Simulation summary

Formula  Symmetry  Case  Theory  Vacuum work function [eV]
(11-20) rhombohedral CaYSeS surface  R3m  9.9-Å-thick slab  LDA  2.78